First-principles data

hexagonal germanium dioxide (0001) surface, 5.7 Å thick film by r2SCAN => electron affinity χ 5.79 eV
MoB2, (11-20) film, about 11 Å thick, with Nb for the outermost Mo by r2SCAN => theoretical bandgap energy 0.00 eV